Calculated properties

- cubic MgRuNiAl(110) (space group F-43m, No. 216), 12.6 Å film: DFT (PBEsol) work function Φ 4.38 eV
- Ni3B (space group Cmcm), (100) surface, 6.8 Å film: HSEsol work function Φ 4.81 eV
- orthorhombic YIrSn(001) (space group Pnma, No. 62), 11.9 Å film: HSE06 hybrid DFT work function Φ 3.37 eV
- WAg (space group Cmme), (001) surface, 9.3 Å film: DFT (PBEsol) work function Φ 4.75 eV
- orthorhombic YCoGe2(100) (space group Cmcm, No. 63), 4.1 Å film: HSE06 hybrid DFT work function Φ 3.56 eV
- LaRhPdSbAs, (100) film, about 9 Å thick (on the ordered crystal's own axes), with Ni for the outermost Rh: DFT (PBEsol) work function Φ 4.07 eV
- orthorhombic SrCuSn2(001) (space group Cmcm, No. 63), 4.5 Å film: HSEsol work function Φ 3.89 eV
- monoclinic IrNiO4(001) (space group P2/c, No. 13), 10.0 Å film: DFT (PBEsol) (remark: doubtful) work function Φ 6.03 eV